{"compound": "NbTiGe", "space_group": "I4/mmm, #139", "method": "MACE-MPA-0 (machine-learned potential)", "shear modulus (VRH average) [GPa]": 69.49, "Young's modulus (Voigt–Reuss–Hill average) [GPa]": 183.2, "elastic stiffness coefficient c11 [GPa]": 204.5, "elastic stiffness coefficient c12 [GPa]": 155.5, "elastic stiffness coefficient c13 [GPa]": 120.1, "elastic stiffness coefficient c33 [GPa]": 326.4}
{"compound": "CdHgZnSe3", "space_group": "P3m1, #156", "method": "PBEsol", "shear modulus (VRH average) [GPa]": 17.24, "Young's modulus (Voigt–Reuss–Hill average) [GPa]": 46.83, "elastic stiffness coefficient c11 [GPa]": 79.56, "elastic stiffness coefficient c12 [GPa]": 40.97, "elastic stiffness coefficient c13 [GPa]": 39.68, "elastic stiffness coefficient c33 [GPa]": 95.75}
{"compound": "Sn3AsO4F3", "space_group": "R3, #146", "method": "SevenNet-l3i5 (machine-learned potential)", "shear modulus (VRH average) [GPa]": 3.94, "Young's modulus (Voigt–Reuss–Hill average) [GPa]": 10.08, "elastic stiffness coefficient c11 [GPa]": 12.29, "elastic stiffness coefficient c12 [GPa]": 0.94, "elastic stiffness coefficient c13 [GPa]": 3.38, "elastic stiffness coefficient c33 [GPa]": 39.51}
{"compound": "ZrSiC2", "space_group": "Pmn21, #31", "method": "PET-MAD-S 1.6 (machine-learned potential)", "shear modulus (VRH average) [GPa]": 128.0, "Young's modulus (Voigt–Reuss–Hill average) [GPa]": 317.1, "ν_H": 0.239, "polycrystalline longitudinal elastic wave velocity v_l [km/s]": 8.621, "v_t (polycrystal) [km/s]": 5.049, "Debye temperature from elastic constants [K]": 730.9}
{"compound": "NaPbSb", "space_group": "P63mc, #186", "method": "PBEsol", "shear modulus (VRH average) [GPa]": 8.45, "Young's modulus (Voigt–Reuss–Hill average) [GPa]": 22.40, "elastic stiffness coefficient c11 [GPa]": 40.29, "elastic stiffness coefficient c12 [GPa]": 21.14, "elastic stiffness coefficient c13 [GPa]": 19.26, "elastic stiffness coefficient c33 [GPa]": 18.46}
{"compound": "MoVB4", "space_group": "P6/mmm, #191", "method": "PET-MAD-S 1.6 (machine-learned potential)", "shear modulus (VRH average) [GPa]": 175.2, "Young's modulus (Voigt–Reuss–Hill average) [GPa]": 415.0, "elastic stiffness coefficient c11 [GPa]": 506.4, "elastic stiffness coefficient c12 [GPa]": 125.6, "elastic stiffness coefficient c13 [GPa]": 97.61, "elastic stiffness coefficient c33 [GPa]": 351.6}
{"compound": "Cd2Hg2STe3", "space_group": "P3m1", "method": "PBEsol", "shear modulus (VRH average) [GPa]": 12.96, "Young's modulus (Voigt–Reuss–Hill average) [GPa]": 35.38, "elastic stiffness coefficient c11 [GPa]": 60.81, "elastic stiffness coefficient c12 [GPa]": 37.36, "elastic stiffness coefficient c13 [GPa]": 30.66, "elastic stiffness coefficient c33 [GPa]": 75.32}
{"compound": "Li6ZrSn", "space_group": "Amm2", "method": "PBEsol", "shear modulus (VRH average) [GPa]": 11.81, "Young's modulus (Voigt–Reuss–Hill average) [GPa]": 31.24, "ν_H": 0.322, "polycrystalline longitudinal elastic wave velocity v_l [km/s]": 4.061, "v_t (polycrystal) [km/s]": 2.079, "Debye temperature from elastic constants [K]": 259.4}
{"compound": "SrCaNCl", "space_group": "P-6m2, #187", "method": "PBEsol", "shear modulus (VRH average) [GPa]": 34.49, "Young's modulus (Voigt–Reuss–Hill average) [GPa]": 86.35, "relative energy vs. the P63mc polymorph [meV/atom]": 0.28, "ν_H": 0.252, "polycrystalline longitudinal elastic wave velocity v_l [km/s]": 5.369}
{"compound": "In2AlNSb2", "space_group": "I-4m2, #119", "method": "MACE-MPA-0 (machine-learned potential)", "remark": "doubtful: the cell is unstable against strain in DFT", "shear modulus (VRH average) [GPa]": 19.13, "Young's modulus (Voigt–Reuss–Hill average) [GPa]": 51.93, "elastic stiffness coefficient c11 [GPa]": 83.59, "elastic stiffness coefficient c12 [GPa]": 40.04, "elastic stiffness coefficient c13 [GPa]": 54.33, "elastic stiffness coefficient c33 [GPa]": 84.36}
{"compound": "MgCd2S3", "space_group": "P-3m1, #164", "method": "PET-OMAD-S (machine-learned potential)", "shear modulus (VRH average) [GPa]": 39.59, "Young's modulus (Voigt–Reuss–Hill average) [GPa]": 101.5, "elastic stiffness coefficient c11 [GPa]": 129.8, "elastic stiffness coefficient c12 [GPa]": 49.53, "elastic stiffness coefficient c13 [GPa]": 53.39, "elastic stiffness coefficient c33 [GPa]": 127.2}
{"compound": "Y2Si2Se7", "space_group": "C2/m, #12", "method": "SevenNet-l3i5 (machine-learned potential)", "shear modulus (VRH average) [GPa]": 15.92, "Young's modulus (Voigt–Reuss–Hill average) [GPa]": 42.03, "ν_H": 0.320, "polycrystalline longitudinal elastic wave velocity v_l [km/s]": 3.846, "v_t (polycrystal) [km/s]": 1.979, "Debye temperature from elastic constants [K]": 214.2}
{"compound": "CaSnCl4", "space_group": "C2/m, #12", "method": "LDA", "shear modulus (VRH average) [GPa]": 10.98, "Young's modulus (Voigt–Reuss–Hill average) [GPa]": 28.50, "ν_H": 0.298}
{"compound": "defect chalcopyrite HgAl2Te4", "method": "PET-OMAD-S (machine-learned potential)", "shear modulus (VRH average) [GPa]": 17.55, "Young's modulus (Voigt–Reuss–Hill average) [GPa]": 43.73, "elastic stiffness coefficient c11 [GPa]": 41.89, "elastic stiffness coefficient c12 [GPa]": 17.43, "elastic stiffness coefficient c13 [GPa]": 23.66, "elastic stiffness coefficient c33 [GPa]": 47.22}
{"compound": "KTe (dipotassium ditelluride)", "space_group": "Pbam, #55", "method": "PBEsol", "shear modulus (VRH average) [GPa]": 10.48, "Young's modulus (Voigt–Reuss–Hill average) [GPa]": 26.25, "ν_H": 0.253, "polycrystalline longitudinal elastic wave velocity v_l [km/s]": 2.795, "v_t (polycrystal) [km/s]": 1.608}
{"compound": "Sr3STe2", "space_group": "I4/mmm, #139", "method": "PET-OMat-S (machine-learned potential)", "shear modulus (VRH average) [GPa]": 22.70, "Young's modulus (Voigt–Reuss–Hill average) [GPa]": 56.10, "elastic stiffness coefficient c11 [GPa]": 63.93, "elastic stiffness coefficient c12 [GPa]": 28.54, "elastic stiffness coefficient c13 [GPa]": 12.85, "elastic stiffness coefficient c33 [GPa]": 82.50}